Within ωB97M-V/SMD//B3LYP-D4, the aqueous cleavage of the Si-N bond of Si(OH)-NH at a corner of the cage Si4(NH)6, whose other corners bear H (a cluster model of silicon nitride) by F⁻ (3 further explicit waters, etchant at 1 mol/L, associative path) (remark: this method missed its lab check) is found to have a Gibbs energy of the intermediate relative to the separated reactants (adduct, 25 °C) of 33.2 kJ/mol and a Gibbs energy of the second transition state relative to the separated reactants (Si-N breaks and 2 H transfers, 25 °C) of 54.1 kJ/mol.
Within r²SCAN+rVV10//rev-vdW-DF2, the surface reaction N(CH3)2_ad → CH3NCH2_ad + H_ad on Si-terminated Mo3Si(110) in the presence of 8.9 coadsorbed C per nm² (cell cross-section 1.35 nm^2) (remark: the same calculation in rev-vdW-DF2 missed its lab check on clean surfaces' barriers; the barrier may be too high, as the path starts above the reactants' lowest state; the surface itself rearranges; the layer rearranges into a higher form than its reference, and a lower one may exist; may include a further rebuilding of the surface) is found to have an energy of the transition state less that on the clean surface, both relative to the gas of -0.10 eV.
An O atom (bonded to 4 Zn at 1.96 to 2.03 Å) in amorphous GaZnO_x (Ga/Zn = 1/2) (sample 7, generated by quenching, no defect introduced) was studied in r²SCAN with semicore states (remark: such values missed their lab check; a learned potential made the glass), where its quadrupole coupling C_Q of ¹⁷O equals 5.21 MHz.
Zn(C2H5)2 adsorbed on Rh(111) precovered with 15.9 Zn per nm² (1.01 nm² cell) was studied in rev-vdW-DF2, where its shortest bond from adsorbate Zn to surface Zn equals 2.71 Å, its Zn-C bond length within the adsorbate equals 2.01 Å and its C-C bond length within the adsorbate equals 1.53 Å.
Within transition-state theory on r²SCAN+rVV10, the reaction Zn-O-H* + InMe3 → Zn-O-InMe2* + CH4 (next cycle's ligand exchange; following O-H* + ZnMe2 → O-ZnMe* + CH4 and then O-ZnMe* + H2O → O-Zn(OH)* + CH4; the grafted Zn is bonded to one O and one OH of the surface) on (101)-oriented alpha-cristobalite SiO2 with a silanol number of 4.9 OH/nm2 (all single silanols) (slab area 1.63 nm² per cell) (remark: this method missed its lab check on barriers; a lower path may exist) is found to have a log10 of the rate constant of crossing the barrier in s⁻¹ (from the adsorbed state, 400 °C) of 6.8.
Within r2SCAN meta-GGA, a free-standing 0.56 nm diameter [110] nanowire of Al3Zr (space group I4/mmm) (D023 structure, 8 atoms per repeat, as Al6Zr2) (remark: this method missed its lab check on elements' work functions; partly reconstructed from the ideal cut; magnetic here, unlike the bulk, perhaps spuriously) is found to have a work function of 3.57 eV.
a lone Pd ad-atom on Zr(0001) was studied in RPBE (remark: the same calculation in r2SCAN+rVV10 missed its lab check on metal adatoms; the program warned about an electronic state; the slab's magnetism may be an artefact), where its adsorption energy from the free atom (negative if bound) equals -4.345 eV.
Within r²SCAN+rVV10, an adatom of In on free-standing monolayer 1T-PtS2 (remark: such values missed their lab check) is found to have a transition level above valence band (+1/0) of 1.45 eV, a transition level below conduction band (+1/0) of 0.61 eV and a transition level relative to the vacuum level (+1/0) of -5.23 eV.
Within rev-vdW-DF2 on r²SCAN+rVV10 geometries, one NH3 molecule in glassy GeSe2 (at the bottleneck of one simulation cell, centered 2 Å from the nearest atom of the unperturbed glass, shortest guest–host contact H···Se 2.40 Å) (remark: not checked against measurements; a learned potential made the glass; a lower path may be missing; counted from a lower form of the glass; the top is approximate, as no saddle converged) is found to have a barrier to diffusion (highest point of the easiest path through the glass, relative to the lowest site) of 0.93 eV.
the first transition state in the aqueous cleavage of the Si-O bond of Si(CH=CH2)(CH3)2-OSiH3 (a cluster model of a silylated oxide or low-k film) by HF2⁻ (3 further explicit waters, etchant at 1 mol/L, associative path; at this point: Si-F forms and 2 H transfers) was studied in ωB97M-V/SMD//B3LYP-D4, where its Si-O Wiberg bond order (bond to the leaving group) equals 0.54, its intrinsic atomic orbital charge on the central Si equals 1.52 e, its intrinsic atomic orbital charge on the leaving O equals -1.01 e and its Si-F Wiberg bond order (forming bond) equals 0.21.
a lone Cu adatom on the W-alloyed Al(111) surface, with W in 25% of top-layer sites was studied in RPBE (remark: the same calculation in r2SCAN+rVV10 missed its lab check on metal adatoms; the adatom is metastable, as it's lower once it enters or rearranges the surface; the added element's arrangement is assumed), where its adsorption energy from the free atom (negative if bound) equals -2.553 eV.
Within r²SCAN-D4//ωB97X-D3(BJ), the gas-phase protolysis SiCl(CH3)3 + CH3C(O)OH → Si(CH3)3(OC(CH3)(O)) + HCl (remark: the same calculation in ωB97M-V missed its lab check on activation energies) is found to have an activation enthalpy at 298 K (from separated reactants, singlet path) of 80.7 kJ/mol.
An O atom (bonded to 2 In, 1 Ga and 1 Zn; 2.96 Å from the defect) at an O vacancy holding two H (charge +2; as one H on metal and a hydroxyl; the missing O was bonded to 2 In and 2 Zn; nearest metals In at 1.9 Å, Zn at 2.1 Å, Zn at 2.2 Å, Ga at 3.1 Å and In at 3.2 Å) in amorphous oxide with a metal composition of In:Ga:Zn = 1:1:4 was studied in LAK on r²SCAN geometries (remark: such values missed their lab check; a learned potential made the glass), where its quadrupole coupling C_Q of ¹⁷O equals -2.28 MHz.
Within PW6B95-D3(BJ)//ωB97X-D3(BJ), the product complex of the gas-phase ligand exchange Rh(EtCp)(cod) + AlH3 → RhH(cod) + AlH2(EtCp) (singlet; cod: 1,5-cyclooctadiene) (remark: not checked against measurements) is found to have an enthalpy at 298 K relative to the separated reactants of -97.3 kJ/mol.
Within r²SCAN on HSE06 geometries, the Zr_Ga–Fe_Ga complex in monoclinic gallia (charge +1, spin 5/2, on the Ga site with 6 O at a mean 2.00 Å and the Ga site with 6 O at a mean 2.00 Å, about C1 symmetry, nucleus: Zr with 6 O at 2.01 to 2.17 Å, part of the defect, 3.13 Å from the atom with the most spin) (remark: not checked against measurements) is found to have a quadrupole coupling eQVzz/h of ⁹¹Zr of -30.9 MHz.
Within r2SCAN meta-GGA, an O atom (bonded to 1 In and 2 Ga; 3.58 Å from the defect) at interstitial H (charge -1; as H on metal; nearest metals Ga at 1.6 Å, Ga at 2.7 Å, Zn at 2.7 Å, Zn at 3.0 Å and Zn at 3.3 Å) in amorphous In-Ga-Zn oxide (In:Ga:Zn = 1:2:1) (remark: not checked against measurements; a learned potential made the glass; usually not the lowest form at this charge; without the cell's charged background, about 0.2 eV higher per unit of positive charge; with the core hole its sign may differ) is found to have an initial-state O 1s binding-energy shift (relative to its element's mean in the defect-free film) of -0.59 eV and an initial-state O 1s binding-energy shift (relative to the same atom without the defect) of -0.42 eV.